compound, symmetry, case, functional, result
PbTe, P63/mmc, -1.6% uniaxial strain along [11-20], r²SCAN, lowest optical phonon at the zone centre (negative if imaginary) -30.66 cm⁻¹
Al₂WZn, I-4m2, P = 5 GPa, HSE06, lowest optical phonon at the zone centre (negative if imaginary) 148.9 cm⁻¹
B₂GeO₆Pb, R-3, -, r²SCAN, lowest optical phonon at the zone centre (negative if imaginary) 88.38 cm⁻¹; mean electronic relative permittivity 3.765; long-wavelength refractive index (mean over directions) 1.940; birefringence (extraordinary less ordinary index) -0.068
Al₂Se₄Zn, P-42m, uniaxially strained by +1.5% along [110], r²SCAN, lowest optical phonon at the zone centre (negative if imaginary) 87.70 cm⁻¹; mean electronic relative permittivity 5.678; long-wavelength refractive index (mean over directions) 2.383